Simulation summary

Compound	Space group	System	Theory	Remark	Result	lab value
ScNi2Ge2	I4/mmm	Y substituting for Sc, 1 in 5	N12	-	density of states within about 0.4 eV of the Fermi level 0.676 states/eV per atom	-
Ni₂AuSn₄(112̄0)	No. 166	4.2 Å slab	HSEsol	-	calculated band gap 0.00 eV	-
Sr2Ni2Sn2N	C2/m	-	DFT-r2SCAN	-	lattice constant a 11.61 Å; lattice constant b 4.164 Å; lattice constant c 7.539 Å; density 5.969 g/cm³; mean distance to the nearest neighbour 2.259 Å; β of the conventional cell 123.8 °	-
Zr₃PtNi₂Zn₃(101̄0)	No. 189	12.0 Å slab	HISS	-	density of states within about 0.2 eV of the Fermi level 0.531 states/eV per atom	-
CdHg₃Te₄	No. 115	Hg-site Au (Au(Hg)) (site 2 of 2), 1 in every 12 substituted	WC	doubtful: it includes the strain energy of another functional's geometry	substitution energy 0.55 eV	-
Ni2Al2Se5	P-3m1	-	rVV10	not the ground state; doubtful	lowest optical phonon at the zone centre (negative if imaginary) 17.70 cm⁻¹	-
Nb₂W₂S₇Te	No. 1	-	HSE06+D3(BJ)	-	density of states within about 0.4 eV of the Fermi level 0.350 states/eV per atom	-
Au₂AlGaGe₂Se₈	No. 5	-	DFT-r2SCAN	doubtful	hole mass (harmonic mean over directions) 0.299 m_e	-
Ti₂Pt₂Cu₂InAl	No. 115	neutral Ti-on-Al antisite defect (Ti(Al)), 32-atom supercell	DFT-HSE06	-	density of states within about 0.4 eV of the Fermi level 0.231 states/eV per atom	-
Na₄SnSe₄	No. 114	-	DFT-PBEsol	-	formation energy -0.90 eV/atom	-
Zr₄CN₃(110)	No. 123	6.9 Å slab	r2SCAN+D3(BJ)	-	surface energy 1.92 J/m2	-
Ga4AlAs5	I-4	(100) surface, 13.5 Å film	DFT-PBEsol	-	surface energy 1.02 J/m2	-
SrCaIr₂Si₂	No. 99	neutral vacant Ir site (Va(Ir)), supercell size: 24 atoms, reference: pure elements	OFR2	doubtful: it includes the strain energy of another functional's geometry	formation energy 2.31 eV	-
Ba₃HfTi₂O₉	No. 164	neutral vacant Ba site (Va(Ba)) (site 2 of 2), supercell size: 30 atoms, reference: pure elements	DFT-PBEsol	-	formation energy 9.05 eV	-
MgCd₅Te₆	No. 146	neutral vacant Cd site (Va(Cd)) (site 3 of 3), 24-atom supercell	r2SCAN+D3(BJ)	doubtful: the moment doesn't fit the electron count, so bands are partly filled on this k-mesh	net spin moment of the cell 1.45 μB; largest spin moment on one atom 0.214 μB	-
Ta7Ni6	R-3m	(10-11) surface, 8.3 Å film	r2SCAN+rVV10	-	density of states within about 0.2 eV of the Fermi level 1.014 states/eV per atom	-
MgTi₂O₄	No. 227	-	DFT-r2SCAN	-	lattice constant a 8.482 Å	a = 8.474 Å (spinel, powder)
Rb₂PdBr₃I	No. 38	-	DFT-PBEsol	-	formation energy -1.26 eV/atom	-
YIrO₄(001)	No. 14	10.8 Å slab	DFT-r2SCAN	-	density of states within about 0.2 eV of the Fermi level 0.572 states/eV per atom	-
Ag₂SnSe₃	No. 8	Sn-site vanadium, 1 in every 6 substituted	DFT-HSE06	-	calculated widest gap near the Fermi level 1.054 eV; calculated gap between filled and empty levels 1.054 eV; net spin moment of the cell 1 μB; largest spin moment on one atom 1.237 μB	undoped Ag2SnSe3 (phase not stated): band gap 0.81 eV (293 K, photoelectric gap, photoconductivity)
Ca₃Ni₂Zn₂Sb₄	No. 164	-	DFT-HSE06	-	density of states within about 0.4 eV of the Fermi level 0.432 states/eV per atom	-
TaWSi₄	No. 12	Si-site Bi (Bi(Si)) (next to 5 Si, 4 Ta and 1 W), 1 in every 24 substituted	TM	-	density of states within about 0.4 eV of the Fermi level 0.245 states/eV per atom	-
KTlSe₂	No. 140	-	r2SCAN+D3(BJ)	-	calculated widest gap near the Fermi level 1.333 eV; calculated gap between filled and empty levels 1.333 eV	-
Sr2Rh4InAs3	P-4m2	neutral Rh vacancy (site 2 of 3), 30-atom cell, from the pure elements	PET-OMat-S (machine-learned potential)	-	formation energy 1.16 eV	-